HISS predicts that the (100) CsNaTe surface (space group P4/nmm) (7.9 Å thick film) has an electron affinity (EA) of 1.9 eV.